(0001)-oriented Au₆Bi₂Ge surface (P3̄m1, trigonal), 12.3 Å thick film
functional: HSE12
work function: 4.4 eV

fluorite-type platinum dialuminide (Fm3̄m, cubic), Fe atom occupying a Pt lattice site (FePt), 1 out of 16
functional: GAM
remark: doubtful
net spin moment of the cell: 2.371 μB